Crystal, Space group, System, Method, Remark, Result
orthorhombic CdP2, -, "O(P) center, 4a site (0.01, 0.73, 0.15), most favorable growth conditions for the defect", r2SCAN with HSE06 band edges, -, defect formation energy of the +1 charge state for EF at the valence band edge 1.37 eV; defect formation energy of the 0 charge state for EF at the valence band edge 2.38 eV; defect formation energy of the -1 charge state for EF at the valence band edge 3.40 eV
B1 N3 Sr3, P4/mmm, "Li(Sr) center, Wyck. 2h, x/a = 0.5, y/b = 0.5, z/c = 0.29, allowed chemical potentials that minimize the defect's E_f", r2SCAN with HSE06 band edges, further charges may be stable, energy of defect formation with the Fermi level at the gap centre 1.04 eV
Cu2Nb8O21, C2/m, "(010) surface, ending in half a plane of Cu over 6 O, from the bulk band edges", HSE, -, E_vac − E_VBM 6.8 eV
monoclinic Ag2CO3, -, Cu(i) center, DD-RSH-CAM, -, E(+/-) - E_VBM 2.40 eV; E_CBM - E(+/-) 0.66 eV
wurtzite AlAs, P63mc, V on Al's site, r2SCAN with HSE06 band edges, -, "PL FWHM (300 K, hole capture, initial charge -1) 0.23 eV"
ferroelectric orthorhombic ZrO2, -, Ge(Zr) center, HSE, -, E(2+/0) - E_VBM 0.99 eV; E_CBM - E(2+/0) 4.52 eV; E(0/2-) - E_VBM 3.80 eV; E_CBM - E(0/2-) 1.70 eV
(101)-oriented Ge1 In2 Te1 surface, I-42d, half a plane of Te termination above In, r2SCAN+rVV10, -, work function φ 5.0 eV
Sr6Sc2Al4O15, C2, "Sr vacancy, site 4c at 0.16 0.55 0.97", r2SCAN with HSE06 band edges, -, E(2+/0) - E_VBM 0.54 eV; E_CBM - E(2+/0) 5.24 eV; E(0/2-) - E_VBM 1.11 eV; E_CBM - E(0/2-) 4.67 eV